Simulation summary

According to r2SCAN+rVV10, the reaction Si-CH3 + H2 → Si-H + CH4 of one molecule with one Si-CH3 bond in hydrogenated amorphous SiCN with 39 atomic percent hydrogen (simulated as Si36N22C28H54) (at one 1.86 Å bond picked for a low transition state, with the attacked Si bonded to 3 N and 1 C, and the leaving C to 3 H and 1 Si at angles of 109°, 112° and 113° to the bond) (remark: this method missed its lab check on reaction energies; the glass is a bond-switching model) has a Gibbs free energy of reaction at 25 °C with the byproduct released to the gas phase and each gas at 1 bar of -0.02 eV, a Gibbs free energy of reaction at 400 °C with the byproduct released to the gas phase and each gas at 1 bar of -0.07 eV and a Gibbs free energy of reaction at 900 °C with the byproduct released to the gas phase and each gas at 1 bar of -0.08 eV.